First-principles data

MnY₂SeS₃ [R3̄m]; PBEsol+DMFT; computed bandgap 1.67 eV
intermetallic Pd₂Bi [Cmc2₁]; HSE03; computed bandgap 0.00 eV [measured: Pd2Bi (phase not stated): band gap = 0 eV (a metal, no gap)]
NaCl-type radium oxide; SCAN+rVV10; computed bandgap 2.15 eV
intermetallic In₅Sn₆ [C2/m]; DFT-HSE06; computed bandgap 0.00 eV